First-principles data

When the removal of one surface atom as H2O(g) on rearranged bare β-Ga2O3(010) after HBr adsorption to a coverage of 2.9 nm⁻² (A = 1.37 nm² per surface cell) is calculated with RPBE//r2SCAN+rVV10 (remark: not checked against measurements; an upper bound), the removal energy at the easiest site found, with any ligands taken from the surface is 1.46 eV. When the removal of one surface atom as Cu(g) on copper (111) surface, bare before adsorption, with 4.6 × 10¹⁴ Cl atoms/cm² adsorbed (A = 0.66 nm² per surface cell) is calculated with r2SCAN+rVV10 (remark: not checked against measurements; an upper bound), the removal energy at the easiest site found, with any ligands taken from the surface is 4.63 eV. We ran RPBE//r2SCAN+rVV10 on the removal of one surface atom as SiF(g) on Si(100)-(2×1), with one Cl on each dimer atom, after replacing 1.7 Cl per nm² by F (1.18 nm² cell) (remark: not checked against measurements; an upper bound) and found that its removal energy at the easiest site found, with any ligands taken from the surface is 5.15 eV. When the removal of one surface atom as AlBr(g) on aluminum (110) surface, bare before adsorption, with 8.9 × 10¹⁴ Br atoms/cm² adsorbed (A = 0.90 nm² per surface cell) is calculated with rev-vdW-DF2//r2SCAN+rVV10 (remark: not checked against measurements; a rebuilt layer, which a real surface needn't reach; an upper bound), the removal energy at the easiest site found, with any ligands taken from the surface is 1.84 eV. We ran r2SCAN+rVV10 on the removal of one surface atom as SiCl(g) on Cl-terminated Si0.5Ge0.5(100)-(2×1) (one Cl per dimer atom) after adsorption of 0.8 O atoms/nm² (A = 1.23 nm² per surface cell) (remark: not checked against measurements; a rebuilt layer, which a real surface needn't reach; an upper bound; one random arrangement of the alloy) and found that its removal energy at the easiest site found, with any ligands taken from the surface is 5.63 eV. We ran rev-vdW-DF2//r2SCAN+rVV10 on the removal of one surface atom as ZnF2(g) on reconstructed, F-bearing fluorinated wurtzite ZnO(10-10) surface with 1.5 HF/nm² adsorbed (A = 1.34 nm² per surface cell) (remark: not checked against measurements; a rebuilt layer, which a real surface needn't reach; an upper bound) and found that its removal energy at the easiest site found, with any ligands taken from the surface is 2.44 eV. When the removal of one surface atom as Mo(g) on molybdenum (110) surface, bare before adsorption, with 14.3 × 10¹⁴ F atoms/cm² adsorbed (A = 0.84 nm² per surface cell) is calculated with rev-vdW-DF2//r2SCAN+rVV10 (remark: not checked against measurements; an upper bound), the removal energy at the easiest site found, with any ligands taken from the surface is 7.32 eV. We ran RPBE//r2SCAN+rVV10 on the removal of one surface atom as H2O(g) on a-SiO2 (free OH termination) + 0.7 HF(ads)/nm² in a rearranged geometry (A = 1.45 nm² per surface cell) (remark: not checked against measurements; a rebuilt layer, which a real surface needn't reach; an upper bound; one patch of a glass that a learned potential made) and found that its removal energy at the easiest site found, with any ligands taken from the surface is 1.31 eV.